Computed values

α-cristobalite SiO2(101) slab bearing 4.9 single silanols (≡Si-OH) per square nanometer of surface, band of the C-C stretch of CH3 bonded to C (mixed with the torsion of OH bonded to Si; the lower in wavenumber of 2 such; one mode per cell) at the reacting site after the step O-HfCl3* + tBuOH → O-HfCl2(OtBu)* + HCl (earlier: HfCl4 binds at O-H and loses Cl as HCl), cell area 1.6 nm² / DFT (PBEsol) (remark: not checked against measurements; the product may have lower forms; rough, from few k-points) / infrared intensity (per cell, summed over both in-plane directions): 30 km/mol
Si(100)-(2×1), with one H on each dimer atom, band of the antisymmetric N-C stretch of CH3 bonded to N (mixed with the rock of CH3 bonded to N; one mode per cell) at the reacting site after the step Si-H* + Mo(NtBu)2(NMe2)2 → Si-Mo(NtBu)2(NMe2)* + HNMe2, 1.2 nm² cell / DFT (PBEsol) (remark: not checked against measurements; the product may have lower forms) / infrared intensity (per cell, field normal to the surface): 0.0 km/mol